Simulation summary

## intermetallic La4MgAg (space group P4/mmm, No. 123)
DFT-r2SCAN results
ε′(633 nm): -9.4
imaginary dielectric function ε2(633 nm): 21

## intermetallic ScZr5Al2 (space group Pbam, No. 55)
DFT-r2SCAN results
ε′(633 nm): -3.4
imaginary dielectric function ε2(633 nm): 23

## tantalum molybdenum boride (TaMo2B2) (space group P4/mbm, No. 127)
DFT-r2SCAN results
ε′(633 nm): 3.1
imaginary dielectric function ε2(633 nm): 20

## intermetallic Y3IrPt2In3 (space group P-62m, No. 189)
DFT-r2SCAN results
ε′(633 nm): 2.9
imaginary dielectric function ε2(633 nm): 14